DFT results

4H-SiC, Mg–P defect pair (Mg(Si)–P(C)), on the quasi-cubic site of C and the quasi-cubic site of Si, net spin 2 μB at charge +1 and 1 μB at charge 0 by r2SCAN + one-dimensional multiphonon theory with HSE06 coupling (remark: the spin is unsure; such values missed their lab check badly, and real capture can be far faster) → hole capture cross-section σp at 300 K via direct multiphonon emission, defect charge q = 0 before capture 1.7e-14 cm²
monoclinic ZrO2, substitutional Fe impurity at the Zr site (Fe(Zr)), net spin 5 μB at charge -1 and 4 μB at charge -2 by r2SCAN + one-dimensional multiphonon theory with HSE06 coupling (remark: from an extrapolated curve; such values missed their lab check badly, and real capture can be far faster) → σn(T = 300 K) for direct multiphonon capture of an electron at a defect of charge -1 9.3e-19 cm²
wurtzite GaN (space group P63mc), Fe interstitial (Fe(i)), net spin 4 μB at charge +2 and 3 μB at charge +1 by DD-r2SCAN + one-dimensional multiphonon theory with HSE06 coupling (remark: other routes probably dominate; depends on where the coupling is taken; such values missed their lab check badly, and real capture can be far faster) → σn(T = 300 K) for direct multiphonon capture of an electron at a defect of charge +2 1.9e-18 cm²
β-Ga2O3 (space group C2/m), N–vacancy defect pair (N(O)–Vac(O)), on the O site with 3 Ga neighbours at a mean 1.91 Å and the O site with 4 Ga neighbours at a mean 2.01 Å, net spin 1 μB at charge 0 and 0 μB at charge -1, in a metastable form at charge -1 by HSE06 + one-dimensional multiphonon theory (remark: one charge is never the lowest (negative U); the host also self-traps holes; other routes probably dominate; such values missed their lab check badly, and real capture can be far faster) → hole capture cross-section σp at 300 K via direct multiphonon emission, defect charge q = -1 before capture 1.7e-22 cm², hole capture cross-section σp at 150 K via direct multiphonon emission, defect charge q = -1 before capture 7.3e-24 cm², hole capture cross-section σp at 450 K via direct multiphonon emission, defect charge q = -1 before capture 3.8e-21 cm², hole capture coefficient Cp at 300 K by direct multiphonon capture, initial charge state -1 1e-15 cm³/s, activation energy of the hole capture cross section near 300 K for charge state -1 0.17 eV
c-In2O3, substitutional Ir impurity at the In site (Ir(In)), on the In site with 6 O neighbours at a mean 2.18 Å, net spin 2 μB at charge +2 and 1 μB at charge +1 by r2SCAN + one-dimensional multiphonon theory with HSE06 coupling (remark: from an extrapolated curve; other routes probably dominate; such values missed their lab check badly, and real capture can be far faster) → σn(T = 300 K) for direct multiphonon capture of an electron at a defect of charge +2 8.8e-15 cm²
hafnium zirconium oxide (HfZrO4) (space group Pc), substitutional N impurity at the O site (N(O)), on the O site with 2 Hf + 2 Zr neighbours at a mean 2.19 Å, net spin 1 μB at charge 0 and 0 μB at charge -1, in a metastable form at charge 0 by HISS + one-dimensional multiphonon theory with HSE06 coupling (remark: one charge is never the lowest (negative U); the host also self-traps holes; from an extrapolated curve; depends on where the coupling is taken; such values missed their lab check badly, and real capture can be far faster) → hole capture cross-section σp at 300 K via direct multiphonon emission, defect charge q = -1 before capture 9.3e-16 cm²
monoclinic HfO2, W–vacancy defect pair (W(Hf)–Vac(O)), on the O site with 4 Hf neighbours at a mean 2.20 Å, net spin 2 μB at charge +2 and 1 μB at charge +1, in a metastable form at charge +2 by DD-r2SCAN + one-dimensional multiphonon theory with HSE06 coupling (remark: other routes probably dominate; such values missed their lab check badly, and real capture can be far faster) → σn(T = 300 K) for direct multiphonon capture of an electron at a defect of charge +2 6.6e-23 cm²
α-Al2O3 (space group R-3c), Hg on Al's site, net spin 1 μB at charge 0 and 0 μB at charge -1 by DD-r2SCAN + one-dimensional multiphonon theory with HSE06 coupling (remark: from an extrapolated curve; other routes probably dominate; such values missed their lab check badly, and real capture can be far faster) → hole capture cross-section σp at 300 K via direct multiphonon emission, defect charge q = -1 before capture 3.5e-21 cm²